DFT results

HfTaSi [P4/nmm] | PBE | E_f -0.65 eV atom⁻¹